compound	system	theory	remark	result
La,Ce-codoped polar orthorhombic (Pca2_1) HfO2 with La on 6.25% and Ce on 3.12% of the cation sites and compensating vacancies on 1.56% of the O sites	zero stress, one Hf29La2CeO63 SQS supercell, coherent switching path through the t-phase	HSE06 on r²SCAN+rVV10 geometries	not checked against measurements; the tetragonal structure is distorted	polarisation switching barrier 60.0 meV per formula unit
Y,Ti-codoped polar orthorhombic (Pca2_1) ZrO2 with Y on 6.25% and Ti on 3.12% of the cation sites and compensating vacancies on 1.56% of the O sites	stress-free, one Zr29Y2TiO63 SQS, homogeneous ferroelectric reversal, oxygen shifting across the cation planes via the Pbcm phase	LDA	not checked against measurements	polarisation switching barrier 124.8 meV per formula unit; energy of the polarization-reversed state with respect to the starting state, for a fixed dopant arrangement 4.6 meV per formula unit; spontaneous polarization Ps (half the switched charge along c) 67.2 μC/cm2